Computed values

Crystal, Symmetry, Functional, Remark, Result
MgZr3NiIr2Al2, No. 38, r²SCAN, -, elastic constant (C44) 64.3 GPa; elastic constant (C55) 86.8 GPa; elastic constant (C66) 87.3 GPa
SrPdBi3, No. 31, r2SCAN+rVV10, -, elastic constant (C44) 15.2 GPa; elastic constant (C55) 6.1 GPa; elastic constant (C66) 7.0 GPa
K3Hg11, No. 71, r²SCAN, -, elastic constant (C11) 26.7 GPa; elastic constant (C12) 18.0 GPa; elastic constant (C13) 11.1 GPa; elastic constant (C22) 18.4 GPa; elastic constant (C23) 13.4 GPa; elastic constant (C33) 25.2 GPa
K2PO3F (potassium monofluorophosphate), No. 62, r²SCAN, -, elastic constant (C11) 57.1 GPa; elastic constant (C12) 16.4 GPa; elastic constant (C13) 19.6 GPa; elastic constant (C22) 57.9 GPa; elastic constant (C23) 21.5 GPa; elastic constant (C33) 62.1 GPa
BiHfNbO6, No. 102, r²SCAN, -, elastic constant (C11) 232 GPa; elastic constant (C12) 168 GPa; elastic constant (C13) 128 GPa; elastic constant (C33) 387 GPa; elastic constant (C44) 62.5 GPa; elastic constant (C66) 181 GPa
ordered Mg0.5Cd0.5Se, No. 8, r2SCAN+rVV10, -, elastic constant (C44) 20.7 GPa; elastic constant (C55) 16.7 GPa; elastic constant (C66) 11.5 GPa; elastic constant (C15) 2.5 GPa; elastic constant (C25) 5.6 GPa; elastic constant (C35) -8.4 GPa
BaZn4, No. 139, r²SCAN, elastically unstable, elastic constant (C11) 85.9 GPa; elastic constant (C12) 13.8 GPa; elastic constant (C13) 36.1 GPa; elastic constant (C33) 40.4 GPa; elastic constant (C44) 19.8 GPa; elastic constant (C66) -1.0 GPa
YMg5Ag6, P2/m, r²SCAN, -, elastic constant (C46) 0.3 GPa
La3RhAg, No. 63, r²SCAN, -, elastic constant (C44) 6.5 GPa; elastic constant (C55) 17.5 GPa; elastic constant (C66) 16.8 GPa
monoclinic perovskite bismuth manganite, No. 15, r2SCAN+U, -, elastic constant (C11) 195 GPa; elastic constant (C12) 58.9 GPa; elastic constant (C13) 82.2 GPa; elastic constant (C22) 160 GPa; elastic constant (C23) 52.9 GPa; elastic constant (C33) 233 GPa
FeCoPd4, No. 12, r²SCAN, -, elastic constant (C11) 289 GPa; elastic constant (C12) 151 GPa; elastic constant (C13) 111 GPa; elastic constant (C22) 247 GPa; elastic constant (C23) 128 GPa; elastic constant (C33) 312 GPa
La2MgMoO6, P-1, r2SCAN+U, -, elastic constant (C11) 230 GPa; elastic constant (C12) 86.1 GPa; elastic constant (C13) 126 GPa; elastic constant (C22) 256 GPa; elastic constant (C23) 111 GPa; elastic constant (C33) 266 GPa
La2Pt3Si, No. 25, r²SCAN, -, elastic constant (C11) 113 GPa; elastic constant (C12) 88.7 GPa; elastic constant (C13) 75.7 GPa; elastic constant (C22) 174 GPa; elastic constant (C23) 128 GPa; elastic constant (C33) 186 GPa
Ba2PdP2, No. 12, r2SCAN+rVV10, -, elastic constant (C44) 29.9 GPa; elastic constant (C55) 39.4 GPa; elastic constant (C66) 23.8 GPa; elastic constant (C15) -2.9 GPa; elastic constant (C25) 5.0 GPa; elastic constant (C35) -2.5 GPa
C11H15ClN4, P21, r2SCAN+rVV10, -, elastic constant (C11) 16.4 GPa; elastic constant (C12) 12.4 GPa; elastic constant (C13) 7.7 GPa; elastic constant (C22) 20.6 GPa; elastic constant (C23) 10.1 GPa; elastic constant (C33) 23.1 GPa
Sr2Pd2Ag3, No. 12, r²SCAN, -, elastic constant (C44) 31.5 GPa; elastic constant (C55) 21.8 GPa; elastic constant (C66) 24.3 GPa; elastic constant (C15) -2.4 GPa; elastic constant (C25) 15.2 GPa; elastic constant (C35) -7.4 GPa